formula, space group, method, result
Na5LuMo4O16, "I41/a, tetragonal", r2SCAN, formation enthalpy -2.41 eV atom⁻¹
Tl2ZnCl4, P21/m, r2SCAN+rVV10, hole effective mass at 9° from the a* axis 1.1 m_e; hole effective mass mh* at 9° from [001] 2.3 m_e; effective hole mass parallel to b 4.3 m_e
potassium peroxide, "Cmce, orthorhombic", r2SCAN, hole effective mass along [001] 6.4 m_e; effective hole mass parallel to b 8.1 m_e; mh* along a 12 m_e
MgPd5As, "P4/mmm, tetragonal", r2SCAN, incompressibility 149 GPa